crystal & symmetry & functional & B$_0$ [GPa] \\
\hline
monoclinic C$_5$H$_7$ClNO$_4$PZn & P2$_1$/c & r2SCAN+rVV10 & 22 \\
tetragonal Ba$_2$RhZn$_4$ intermetallic & I4/mmm & DFT-r2SCAN & 38 \\